At the r2SCAN-D4//ωB97X-D3(BJ) level, an intermediate minimum on the potential energy surface for the gas-phase ligand exchange MoF6 + AlH(CH3)2 → MoHF5 + Al(CH3)2F (singlet, with both the old and the new bonds) (remark: not checked against measurements) shows a H_rel (298 K, separated reactants as zero) of -118.2 kJ mol⁻¹. According to r2SCAN-D4//ωB97X-D3(BJ), the product complex of the gas-phase silylation Cu(acac)2 + SiH4 → Cu(SiH3)(acac) + Hacac (doublet; Hacac: acetylacetone (enol), acac: acetylacetonate) (remark: not checked against measurements) has a H_rel (298 K, separated reactants as zero) of 65.1 kJ mol⁻¹. At the r2SCAN-D4//ωB97X-D3(BJ) level, the complex formed between MoOF4 and CH3 prior to the gas-phase abstraction yielding MoOF3 and CH3F (doublet) (remark: not checked against measurements) shows a H_rel (298 K, separated reactants as zero) of -22.4 kJ mol⁻¹. According to PBE0-D3(BJ)//ωB97X-D3(BJ), the post-reactive complex for Ga(C2H5)3 + AlCl3 → Ga(C2H5)2Cl + Al(C2H5)Cl2 (ligand exchange, gas phase) (singlet) (remark: not checked against measurements) has a H_rel (298 K, separated reactants as zero) of -152.8 kJ mol⁻¹. At the ωB97M-V//ωB97X-D3(BJ) level, an intermediate of the gas-phase ligand exchange Rh(Me-amd)(CO)2 + AlH3 → RhH(CO)2 + AlH2(Me-amd) (singlet, with both the old and the new bonds; Me-amd: N,N'-dimethylacetamidinate) (remark: not checked against measurements) shows a H_rel (298 K, separated reactants as zero) of -209.7 kJ mol⁻¹. At the PW6B95-D3(BJ)//ωB97X-D3(BJ) level, an intermediate in the gas-phase oxidative addition of H2 to Ru(CH2CHCH2)2 to give RuH2(CH2CHCH2)2 (singlet, with both the old and the new bonds) (remark: not checked against measurements) shows a H_rel (298 K, separated reactants as zero) of -58.3 kJ mol⁻¹. According to PW6B95-D3(BJ)//ωB97X-D3(BJ), the product complex of the gas-phase ligand exchange MoF6 + Al(CH3)3 → Mo(CH3)F5 + Al(CH3)2F (singlet) (remark: not checked against measurements) has a H_rel (298 K, separated reactants as zero) of -198.9 kJ mol⁻¹. According to PW6B95-D3(BJ)//ωB97X-D3(BJ), the product complex (PC) of MoO2Br2(g) + Si(OSiH3)3(g) → MoO2Br(g) + SiBr(OSiH3)3(g) (doublet; second reactant: a molecular model of an E′ centre, which is a threefold Si with an unpaired electron; surface modeled: silica) (remark: not checked against measurements) has a H_rel (298 K, separated reactants as zero) of -189.9 kJ mol⁻¹. At the PBE0-D3(BJ)//ωB97X-D3(BJ) level, the prereaction complex for gas-phase formation of PtH(CH3)2(NH2)(CO) from Pt(CH3)2(CO) and NH3 by oxidative addition (OA) (singlet) (remark: not checked against measurements) shows a H_rel (298 K, separated reactants as zero) of -110.5 kJ mol⁻¹. At the PBE0-D3(BJ)//ωB97X-D3(BJ) level, the reactant complex of the gas-phase ligand exchange In(CH3)3 + AlH(CH3)2 → InH(CH3)2 + Al(CH3)3 (singlet) (remark: not checked against measurements) shows a H_rel (298 K, separated reactants as zero) of -64.7 kJ mol⁻¹. According to r2SCAN-D4//ωB97X-D3(BJ), the reactant complex of the gas-phase protolysis Ir(acac)(CO)2 + HN(CH3)2 → Ir(N(CH3)2)(CO)2 + Hacac (singlet; Hacac: acetylacetone (enol), acac: acetylacetonate) (remark: not checked against measurements) has a H_rel (298 K, separated reactants as zero) of -16.6 kJ mol⁻¹. At the ωB97M-V//ωB97X-D3(BJ) level, an intermediate minimum on the potential energy surface for the gas-phase ligand exchange CuI + Al(CH3)3 → Cu(CH3) + Al(CH3)2I (singlet, with both the old and the new bonds) (remark: not checked against measurements) shows a H_rel (298 K, separated reactants as zero) of -129.3 kJ mol⁻¹. According to r2SCAN-D4//ωB97X-D3(BJ), the prereaction complex for gas-phase formation of CuI and HCl from CuCl and HI by protonolysis (singlet) (remark: not checked against measurements) has a H_rel (298 K, separated reactants as zero) of -113.4 kJ mol⁻¹. According to ωB97M-V//ωB97X-D3(BJ), the prereaction complex for gas-phase formation of Zr(NH2NH)F3 and HF from ZrF4 and N2H4 by protonolysis (singlet) (remark: not checked against measurements) has a H_rel (298 K, separated reactants as zero) of -99.8 kJ mol⁻¹. According to r2SCAN-D4//ωB97X-D3(BJ), an intermediate of the gas-phase ligand exchange Ti(N(CH3)2)4 + SiH2Cl2 → Ti(N(CH3)2)3Cl + SiH2ClN(CH3)2 (singlet, with both the old and the new bonds, off the path) (remark: not checked against measurements) has a H_rel (298 K, separated reactants as zero) of -22.0 kJ mol⁻¹. At the PW6B95-D3(BJ)//ωB97X-D3(BJ) level, the reactant complex of the gas-phase oxidative addition Ru(CH2CHCHCH2)(CO)2 + SiH2Cl2 → RuH(CH2CHCHCH2)(SiHCl2)(CO)2 (singlet) (remark: not checked against measurements) shows a H_rel (298 K, separated reactants as zero) of -50.0 kJ mol⁻¹. At the PBE0-D3(BJ)//ωB97X-D3(BJ) level, an intermediate of the gas-phase ligand exchange CoCl2 + BH3 → CoHCl + BH2Cl (quartet, with both the old and the new bonds) (remark: not checked against measurements) shows a H_rel (298 K, separated reactants as zero) of -125.5 kJ mol⁻¹. At the PBE0-D3(BJ)//ωB97X-D3(BJ) level, the encounter complex of MoOCl3 and SiCl2 preceding the gas-phase insertion that yields MoO(SiCl3)Cl2 (doublet) (remark: not checked against measurements) shows a H_rel (298 K, separated reactants as zero) of -79.6 kJ mol⁻¹. At the r2SCAN-D4//ωB97X-D3(BJ) level, the complex formed between GeCl2 and SiH3 prior to the gas-phase abstraction yielding GeCl and SiH3Cl (doublet) (remark: not checked against measurements) shows a H_rel (298 K, separated reactants as zero) of -119.4 kJ mol⁻¹. At the ωB97M-V//ωB97X-D3(BJ) level, the reactant complex of the gas-phase abstraction TaF5 + SiCl3 → TaF4 + SiCl3F (doublet) (remark: not checked against measurements; strong spin-orbit coupling is left out) shows a H_rel (298 K, separated reactants as zero) of -26.0 kJ mol⁻¹. At the ωB97M-V//ωB97X-D3(BJ) level, the product complex of the gas-phase reaction HfI4 + SiCl(OSiH3)3 → HfClI3 + SiI(OSiH3)3 (singlet; second reactant: a molecular model of a chloride; surface modeled: silica) (remark: not checked against measurements) shows a H_rel (298 K, separated reactants as zero) of -36.1 kJ mol⁻¹. At the PBE0-D3(BJ)//ωB97X-D3(BJ) level, the reactant complex of the gas-phase reaction HfCp2Cl2 + Si(O)(OSiH3)2 → Hf(OSiCl(OSiH3)2)Cp2Cl (singlet; second reactant: a molecular model of a silanone, which is an Si=O; surface modeled: silica) (remark: not checked against measurements) shows a H_rel (298 K, separated reactants as zero) of -81.5 kJ mol⁻¹. According to PBE0-D3(BJ)//ωB97X-D3(BJ), the reactant complex of the gas-phase oxidative addition Rh(MeCp) + H2O → RhH(MeCp)(OH) (triplet) (remark: not checked against measurements) has a H_rel (298 K, separated reactants as zero) of -55.0 kJ mol⁻¹. According to r2SCAN-D4//ωB97X-D3(BJ), the reactant complex of the gas-phase oxidative addition Mo(CH2CHCH2)Cp(CO) + CH3OH → MoH(CH2CHCH2)(CH3O)Cp(CO) (singlet) (remark: not checked against measurements) has a H_rel (298 K, separated reactants as zero) of -90.3 kJ mol⁻¹.